YCrIrO6 in P-31c
functional: r²SCAN+U shifted to the HSE06 gap
computed absorption onset energy minus bandgap: 0.24 eV
direct absorption onset at α = 10 μm⁻¹: 1.65 eV
direct absorption coefficient at 589 nm: 35 per μm
η$_{max}$ of an ideal 0.5 μm thick solar cell (direct transitions only): 24.9 %

Na$_{3}$Ni$_{5}$O$_{10}$ in #2
functional: r²SCAN+U shifted to the HSE06 gap
computed absorption onset energy minus bandgap: 0.08 eV
direct absorption onset at α = 10 μm⁻¹: 2.68 eV
direct absorption coefficient at 589 nm: 0.00 per μm
η$_{max}$ of an ideal 0.5 μm thick solar cell (direct transitions only): 18.1 %

MgCr2V2S8 in Imm2
functional: r²SCAN shifted to the HSE06 gap
computed absorption onset energy minus bandgap: 0.04 eV
direct absorption onset at α = 10 μm⁻¹: 1.06 eV
direct absorption coefficient at 589 nm: 19 per μm
η$_{max}$ of an ideal 0.5 μm thick solar cell (direct transitions only): 23.8 %

RbGdZnTe3 in Cmcm
functional: r²SCAN+rVV10 shifted to the HSE06 gap
computed absorption onset energy minus bandgap: 0.21 eV
direct absorption onset at α = 10 μm⁻¹: 2.74 eV
direct absorption coefficient at 589 nm: 0.00 per μm
η$_{max}$ of an ideal 0.5 μm thick solar cell (direct transitions only): 14.5 %

La$_{2}$MgMnSe$_{5}$ in #36
functional: r²SCAN shifted to the HSE06 gap
computed absorption onset energy minus bandgap: 0.50 eV
direct absorption onset at α = 10 μm⁻¹: 3.03 eV
direct absorption coefficient at 589 nm: 0.61 per μm
η$_{max}$ of an ideal 0.5 μm thick solar cell (direct transitions only): 14.4 %

AuPS2 in Pm
functional: r²SCAN+rVV10 shifted to the HSE06 gap
computed absorption onset energy minus bandgap: 0.35 eV
direct absorption onset at α = 10 μm⁻¹: 2.84 eV
direct absorption coefficient at 589 nm: 0.83 per μm
η$_{max}$ of an ideal 0.5 μm thick solar cell (direct transitions only): 16.7 %

Cs$_{3}$Mn$_{4}$P$_{12}$O$_{36}$ in #8
functional: r²SCAN+U shifted to the HSE06 gap
computed absorption onset energy minus bandgap: 0.01 eV
direct absorption onset at α = 10 μm⁻¹: 2.25 eV
direct absorption coefficient at 589 nm: 0.00 per μm
η$_{max}$ of an ideal 0.5 μm thick solar cell (direct transitions only): 4.9 %

Li2PbNpSe4 in P2/m
functional: r²SCAN shifted to the HSE06 gap
computed absorption onset energy minus bandgap: 0.26 eV
direct absorption onset at α = 10 μm⁻¹: 2.81 eV
direct absorption coefficient at 589 nm: 4.4 per μm
η$_{max}$ of an ideal 0.5 μm thick solar cell (direct transitions only): 24.0 %

Sr$_{5}$Te$_{4}$Se in #139
functional: r²SCAN+rVV10 shifted to the HSE06 gap
computed absorption onset energy minus bandgap: 0.63 eV
direct absorption onset at α = 10 μm⁻¹: 3.39 eV
direct absorption coefficient at 589 nm: 0.00 per μm
η$_{max}$ of an ideal 0.5 μm thick solar cell (direct transitions only): 3.0 %

NiTcO$_{5}$ in #15
functional: r²SCAN+U shifted to the HSE06 gap
computed absorption onset energy minus bandgap: 0.62 eV
direct absorption onset at α = 10 μm⁻¹: 3.41 eV
direct absorption coefficient at 589 nm: 0.00 per μm
η$_{max}$ of an ideal 0.5 μm thick solar cell (direct transitions only): 7.4 %

Al2AsP in P-4m2
functional: r²SCAN shifted to the HSE06 gap
computed absorption onset energy minus bandgap: 1.68 eV
direct absorption onset at α = 10 μm⁻¹: 3.97 eV
direct absorption coefficient at 589 nm: 0.00 per μm
η$_{max}$ of an ideal 0.5 μm thick solar cell (direct transitions only): 1.4 %

CuMnPdO$_{4}$ in #74
functional: r²SCAN+U shifted to the HSE06 gap
computed absorption onset energy minus bandgap: 0.45 eV
direct absorption onset at α = 10 μm⁻¹: 1.32 eV
direct absorption coefficient at 589 nm: 63 per μm
η$_{max}$ of an ideal 0.5 μm thick solar cell (direct transitions only): 16.6 %